Simulation summary

With rev-vdW-DF2, we obtain for PbTeI6 (space group P312) a volume of 43.1 Å³/atom.

With r2SCAN meta-GGA, we obtain for CsCu4S3 (space group P4/mmm) a phonon-limited resistivity at 300 K along the best direction in r2SCAN of 68.95 μΩ cm.

Calculations on PbGeS2 (space group R-3m) with r2SCAN meta-GGA yield a net magnetic moment of 0.00 μB/atom.

With r2SCAN meta-GGA, we obtain for ScIrS (space group F-43m) a formation energy of -0.81 eV/atom.

Calculations on Na2MgSiSe4 (space group I-42m) with GW (G₀W₀@r2SCAN) yield a computed band gap of 3.95 eV.

With r2SCAN meta-GGA, we obtain for K2Ge3O7 (space group C2/c) an electronic permittivity by r2SCAN of 2.69.

With r2SCAN meta-GGA, we obtain for NaZrSe2 (space group R-3m) a net magnetic moment of 0.00 μB/atom.

Calculations on A15 Zr3Sn (space group Pm-3n) with phonons alone in PBEsol, at 300 K yield a mean free path of electrons at 300 K of 1.3 nm.

Calculations on InGaCl4 (space group Pnna) with r2SCAN+rVV10 with independent particles and HSE06's gap, at long wavelengths yield a long-wave birefringence by independent particles of 0.042 and a long-wave refractive index by independent particles of 1.87.

With r2SCAN, of the electrons alone, at long wavelengths, we obtain for Na3AlBi2 (space group Ibam) a birefringence of 0.550 and a refractive index of 3.260.

With r2SCAN meta-GGA, we obtain for LuZnGe (space group P6_3/mmc) a volume of 19.0 Å³/atom.

Calculations on Y4Ni2RuI2 (space group P-3m1) with r2SCAN+rVV10, from the Fermi surface yield a mean plasma frequency of 2.27 eV.

With r2SCAN+rVV10, we obtain for CsZrSCl7 (space group P1) a density of 2.82 g/cm³, an energy above competing phases of 65 meV/atom and a cohesive energy of 3.56 eV/atom.

Calculations on CsCuF4 (space group C2/c) with r2SCAN+rVV10 yield a net magnetic moment of 0.00 μB/atom.

Calculations on calcite-type ScBO3 with GW (G₀W₀@r2SCAN) yield a computed band gap of 7.61 eV.

Calculations on CaTiGeO5 (space group Cc) with r2SCAN meta-GGA yield a net magnetic moment of 0.00 μB/atom.